Boltzmann equation in r²SCAN predicts that Ag₂MgSiS₄ (space group I-42m, #121) has a r2SCAN BTE coherent share of κ_lat at room temperature of 18.45 %, a κ_L anisotropy (max/min) at room temperature from the r²SCAN phonon BTE of 1.80, a lowest principal lattice thermal conductivity at room temperature from the phonon Boltzmann equation with r2SCAN force constants of 0.77 W/m·K, a r2SCAN BTE mode-averaged phonon linewidth normalized by frequency at room temperature of 5.15 % and an average κ_L at room temperature (BTE, r2SCAN) of 1.18 W/m·K.
Boltzmann equation in r²SCAN+rVV10 gives Bi₃ScSe₆ (space group P2₁/m, #11) a r2SCAN BTE coherent share of κ_lat at room temperature of 37.91 %, a κ_L anisotropy (max/min) at room temperature from the r²SCAN phonon BTE of 2.42, a lowest principal lattice thermal conductivity at room temperature from the phonon Boltzmann equation with r2SCAN force constants of 0.39 W/m·K, a r2SCAN BTE mode-averaged phonon linewidth normalized by frequency at room temperature of 6.24 % and an average κ_L at room temperature (BTE, r2SCAN) of 0.63 W/m·K.
Boltzmann equation in r²SCAN+rVV10 predicts that SrCaMgP₂ (space group Cmc2₁, #36) has a r2SCAN BTE coherent share of κ_lat at room temperature of 4.46 %, a κ_L anisotropy (max/min) at room temperature from the r²SCAN phonon BTE of 1.71, a lowest principal lattice thermal conductivity at room temperature from the phonon Boltzmann equation with r2SCAN force constants of 2.59 W/m·K, a r2SCAN BTE mode-averaged phonon linewidth normalized by frequency at room temperature of 1.60 % and an average κ_lat (r2SCAN+vdW, 300 K) of 3.45 W/m·K.
Boltzmann equation in r²SCAN+rVV10 predicts that Ag₂CdSnTe₄ (space group I-42m, #121) has a r2SCAN BTE coherent share of κ_lat at room temperature of 10.25 %, a κ_L anisotropy (max/min) at room temperature from the r²SCAN phonon BTE of 1.20, a lowest principal lattice thermal conductivity at room temperature from the phonon Boltzmann equation with r2SCAN force constants of 0.82 W/m·K, a r2SCAN BTE mode-averaged phonon linewidth normalized by frequency at room temperature of 5.14 % and an average κ_lat (r2SCAN+vdW, 300 K) of 0.927 W/m·K.
Boltzmann equation in r²SCAN predicts that AlSnO3 (space group P-31m) has a r2SCAN BTE coherent share of κ_lat at room temperature of 1.45 %, a lattice thermal conductivity anisotropy κ_max/κ_min at room temperature (r2SCAN) of 1.58, a minimum over directions of the r2SCAN lattice thermal conductivity (LTC) at room temperature of 16.01 W/m·K, an average frequency-normalised phonon broadening at room temperature at the r2SCAN level of 1.0 % and an average κ_L at room temperature (BTE, r2SCAN) of 22.20 W/m·K.
Boltzmann equation in r²SCAN gives ordered Ga₀.₅Al₀.₅P (space group P-4m2, #115) a r2SCAN BTE coherent share of κ_lat at room temperature of 0.10 %, a κ_L anisotropy (max/min) at room temperature from the r²SCAN phonon BTE of 1.32, a lowest principal lattice thermal conductivity at room temperature from the phonon Boltzmann equation with r2SCAN force constants of 43.25 W/m·K, a r2SCAN BTE mode-averaged phonon linewidth normalized by frequency at room temperature of 0.44 %, an average κ_L at room temperature (BTE, r2SCAN) of 52.55 W/m·K and an isotropically averaged lattice contribution to the thermal conductivity for a crystallite size of 20 nm at room temperature (DFT, r2SCAN) of 7.5 W/m·K.
Boltzmann equation in r²SCAN gives iron diboride (space group Pnma, #62) a r2SCAN BTE coherent share of κ_lat at room temperature of 0.40 %, a κ_L anisotropy (max/min) at room temperature from the r²SCAN phonon BTE of 1.13, a lowest principal lattice thermal conductivity at room temperature from the phonon Boltzmann equation with r2SCAN force constants of 50.58 W/m·K, a r2SCAN BTE mode-averaged phonon linewidth normalized by frequency at room temperature of 0.41 % and an average κ_L at room temperature (BTE, r2SCAN) of 53.07 W/m·K.
Boltzmann equation in r²SCAN gives calcite-type vanadium borate (space group R-3c, #167) a r2SCAN BTE coherent share of κ_lat at room temperature of 1.00 % and an average frequency-normalised phonon broadening at room temperature at the r2SCAN level of 0.6 %.
Boltzmann equation in r²SCAN gives MgCN2 (space group R-3m) a r2SCAN BTE coherent share of κ_lat at room temperature of 1.05 %, a κ_L anisotropy (max/min) at room temperature from the r²SCAN phonon BTE of 1.22, a lowest principal lattice thermal conductivity at room temperature from the phonon Boltzmann equation with r2SCAN force constants of 23.76 W/m·K, a r2SCAN BTE mode-averaged phonon linewidth normalized by frequency at room temperature of 1.11 % and an average lattice thermal conductivity at room temperature (r2SCAN) of 25.48 W/m·K.
Boltzmann equation in r²SCAN+rVV10 gives ZnAlAsS (space group R3m, #160) a r2SCAN BTE coherent share of κ_lat at room temperature of 0.47 %, a κ_L anisotropy (max/min) at room temperature from the r²SCAN phonon BTE of 1.07, a lowest principal lattice thermal conductivity at room temperature from the phonon Boltzmann equation with r2SCAN force constants of 18.41 W/m·K, a r2SCAN BTE mode-averaged phonon linewidth normalized by frequency at room temperature of 0.98 % and an average κ_lat (r2SCAN+vdW, 300 K) of 19.25 W/m·K.
Boltzmann equation in r²SCAN gives Ga₂SiS (space group I-42d, #122) a r2SCAN BTE coherent share of κ_lat at room temperature of 1.38 %, a κ_L anisotropy (max/min) at room temperature from the r²SCAN phonon BTE of 1.05, a lowest principal lattice thermal conductivity at room temperature from the phonon Boltzmann equation with r2SCAN force constants of 12.91 W/m·K, a r2SCAN BTE mode-averaged phonon linewidth normalized by frequency at room temperature of 1.45 % and an average lattice thermal conductivity at room temperature (r2SCAN) of 13.11 W/m·K.
Boltzmann equation in r²SCAN+rVV10 predicts that Ga₄GeBi₂Se (space group I-42m, #121) has a r2SCAN BTE coherent share of κ_lat at room temperature of 1.49 % and a r2SCAN BTE mode-averaged phonon linewidth normalized by frequency at room temperature of 1.35 %.
Boltzmann equation in r²SCAN gives columbite-type zinc metavanadate a r2SCAN BTE coherent share of κ_lat at room temperature of 22.50 %, a κ_L anisotropy (max/min) at room temperature from the r²SCAN phonon BTE of 1.86, a lowest principal lattice thermal conductivity at room temperature from the phonon Boltzmann equation with r2SCAN force constants of 2.35 W/m·K, a r2SCAN BTE mode-averaged phonon linewidth normalized by frequency at room temperature of 2.89 % and an average κ_L at room temperature (BTE, r2SCAN) of 3.20 W/m·K.
Boltzmann equation in r²SCAN gives Cu₂InAlO₄ (space group P-3m1, #164) a r2SCAN BTE coherent share of κ_lat at room temperature of 1.57 %, a κ_L anisotropy (max/min) at room temperature from the r²SCAN phonon BTE of 1.83, a lowest principal lattice thermal conductivity at room temperature from the phonon Boltzmann equation with r2SCAN force constants of 12.48 W/m·K, a r2SCAN BTE mode-averaged phonon linewidth normalized by frequency at room temperature of 1.93 % and an average lattice thermal conductivity at room temperature (r2SCAN) of 15.9 W/m·K.
Boltzmann equation in r²SCAN gives orthorhombic beryllium silicon nitride (space group Pna2₁, #33) a r2SCAN BTE coherent share of κ_lat at room temperature of 0.16 %, a κ_L anisotropy (max/min) at room temperature from the r²SCAN phonon BTE of 1.04, a lowest principal lattice thermal conductivity at room temperature from the phonon Boltzmann equation with r2SCAN force constants of 140.83 W/m·K, an average frequency-normalised phonon broadening at room temperature at the r2SCAN level of 0.2 % and an average κ_L at room temperature (BTE, r2SCAN) of 144.46 W/m·K.
Boltzmann equation in r²SCAN gives EuF2 (space group Fm-3m) a r2SCAN BTE coherent share of κ_lat at room temperature of 2.57 % and a r2SCAN BTE mode-averaged phonon linewidth normalized by frequency at room temperature of 3.43 %.